DFT results

Calculations on Sc3In3Ga2N8 (P2/m) (+2.4% biaxial strain in the (010) plane) with DFT-r2SCAN (remark: without LO-TO splitting) yield a highest zone-center phonon of 619 cm-1.
Calculations on InSb$_3$N$_2$As$_2$ (P3m1) with DFT-PBEsol (remark: doubtful: it relaxed to a cell whose proportions differ from the given one's by over 8%; without LO-TO splitting) yield a highest zone-center phonon of 534 cm-1.
Calculations on Cr$_2$TaN (Cmmm) with DFT-PBEsol (remark: without LO-TO splitting) yield a highest zone-center phonon of 661 cm-1.
Calculations on SnPdBaSi$_2$ (I4mm) with SevenNet-l3i5 (machine-learned potential) (remark: without LO-TO splitting) yield a highest zone-center phonon of 269 cm-1.
Calculations on W$_2$InYO$_8$ (P$\bar{3}$m1) with DFT-PBEsol (remark: without LO-TO splitting) yield a highest zone-center phonon of 983 cm-1.
Calculations on Th$_2$NAsO (P3m1) with DFT-PBEsol (remark: without LO-TO splitting) yield a highest zone-center phonon of 485 cm-1.
With DFT-PBEsol, we obtain for Ir$_5$Cr (Cmmm) (remark: without LO-TO splitting) a highest zone-center phonon of 251 cm-1.
With r2SCAN+D3(BJ), we obtain for copper(I) tetracyanoborate (P$\bar{4}$3m) (under biaxial strain of -1.2% in the (111) plane) (remark: without LO-TO splitting) a highest zone-center phonon of 2326 cm-1.